Calculated properties

Q: What does rev-vdW-DF2 give for Y3TlZnAs2P2 (Cmm2)?
A: The theoretical band gap is 0.9 eV.